DFT results

crystal; system; theory; remark; result
clean α-Al₂O₃(0001); "etch step (*Cl)2(*O)3AlCl → the surface without it + AlCl3(g) (AlCl3 leaving; once the site has reacted with 3 HCl), 1.37 nm² supercell"; r²SCAN+rVV10; the saddle covers only part of the step; "Al-O distance at the transition state (a bond that the reaction breaks, shortest of 3) 1.77 Å; Al-O distance at the transition state (a bond that the reaction breaks, longest of 3) 3.14 Å; Cl-Al distance at the transition state (a bond that the reaction breaks, shorter of two) 3.26 Å; Cl-Al distance at the transition state (a bond that the reaction breaks, longer of two) 4.03 Å; lower bound on the transition state's imaginary frequency 73 cm-1"
alpha-cristobalite SiO₂ (101) surface, single silanol coverage 4.9 /nm²; "reaction O-AlMeCl* + H2O → O-AlCl(OH)* + CH4 (co-reactant's ligand exchange; following O-H* + AlMe2Cl → O-AlMeCl* + CH4; the grafted Al is bonded to one O and one OH of the surface), 1.63 nm² supercell"; r²SCAN+rVV10; -; "Al-O distance at the transition state (a bond that the reaction forms) 1.82 Å; H-O distance at the transition state (a bond that the reaction forms) 1.44 Å; H-C distance at the transition state (a bond that the reaction forms) 1.34 Å; O-H distance at the transition state (a bond that the reaction breaks, shorter of two) 1.06 Å; O-H distance at the transition state (a bond that the reaction breaks, longer of two) 1.32 Å; Al-C distance at the transition state (a bond that the reaction breaks) 2.04 Å"